Calculated properties

Within r2SCAN+rVV10, titanium-doped Hf₀.₇₅Zr₀.₂₅O₂ in the polar Pca2_1 phase, Ti on 6.25% of cation sites (zero pressure, single Hf₂₃Zr₇Ti₂O₆₄ SQS realization, uniform (no nucleation or domain walls) switching through the tetragonal phase) is found to have an average anion displacement relative to the cations of 0.568 angstrom and a Z* of an anion averaged over its travel of -1.96 e.
polar orthorhombic (Pca21) Hf0.5Zr0.5O2 with La on 3.12% of the cation sites and P on 3.12% of the cation sites (stress-free, one quasi-random Hf15Zr15LaPO64 cell, uniform polarization reversal through the tetragonal structure) was studied in r2SCAN+rVV10, where its average anion displacement relative to the cations equals 0.453 angstrom and its Z* of an anion averaged over its travel equals -1.94 e.
Within r2SCAN+rVV10, nitrogen-doped polar orthorhombic Hf₀.₅Zr₀.₅O₂ (space group Pca2_1), N on 3.12% of anion sites, compensating V_O on 1.56% of O sites ((001) film with ε_xx = ε_yy = -2% in the film plane, one Hf₁₆Zr₁₆O₆₁N₂ SQS supercell, homogeneous reversal, former spacer layers carrying the polarization afterwards and former polar layers acting as spacers) is found to have an average anion displacement relative to the cations of 0.577 angstrom and a Z* of an anion averaged over its travel of -2.07 e.
Ba/Ta co-substituted Pca2₁ Hf₀.₅Zr₀.₅O₂ (Ba on 3.12% of cation sites, Ta on 6.25% of cation sites) (0 GPa, one Zr₁₅Hf₁₄Ta₂BaO₆₄ quasirandom supercell, spatially uniform +P to −P switching, cross-plane oxygen motion through Pbcm) was studied in r2SCAN+rVV10, where its average anion displacement relative to the cations equals 0.691 angstrom and its Z* of an anion averaged over its travel equals -2.03 e.
Li/Ta co-substituted wurtzite GaN with cation-site fractions of 12.5% Li and 12.5% Ta (stress-free, single Ga₃₆Li₆Ta₆N₄₈ special quasirandom structure, collective polarization reversal through the hexagonal-BN-like intermediate) was studied in r2SCAN+rVV10, where its average anion displacement relative to the cations equals 1.130 angstrom and its Z* of an anion averaged over its travel equals -2.97 e.
Within r2SCAN+rVV10, tin-doped ZrO₂ in the polar Pca2_1 phase, Sn on 6.25% of cation sites (Zr₃₀Sn₂O₆₄ SQS (one configuration), (111) film strained biaxially by +2%, collective polarization reversal, anions crossing the cation planes, Pbcm-mediated) is found to have an average anion displacement relative to the cations of 0.788 angstrom and a Z* of an anion averaged over its travel of -2.04 e.
polar orthorhombic (Pca21) ZrO2 with Ga on 6.25% of the cation sites and compensating vacancies on 1.56% of the O sites ((001) film at -3% biaxial strain, one quasi-random Zr30Ga2O63 cell, uniform polarization reversal with the polar and spacer layers swapping roles) was studied in r2SCAN+rVV10, where its average anion displacement relative to the cations equals 0.519 angstrom and its Z* of an anion averaged over its travel equals -2.08 e.
Within r2SCAN+rVV10, gadolinium-doped HfO₂ in the polar Pca2_1 phase, Gd on 6.25% of cation sites with compensating V_O on 1.56% of O sites ((001) film with ε_xx = ε_yy = -1% in the film plane, one Hf₃₀Gd₂O₆₃ SQS supercell, homogeneous reversal, former spacer layers carrying the polarization afterwards and former polar layers acting as spacers) is found to have an average anion displacement relative to the cations of 0.555 angstrom and a Z* of an anion averaged over its travel of -1.98 e.
Be/Zr co-substituted wurtzite AlN with cation-site fractions of 8.33% Be and 8.33% Zr (stress-free, single Al₄₀Be₄Zr₄N₄₈ special quasirandom structure, collective polarization reversal through the hexagonal-BN-like intermediate) was studied in r2SCAN+rVV10, where its average anion displacement relative to the cations equals 1.125 angstrom and its Z* of an anion averaged over its travel equals -2.96 e.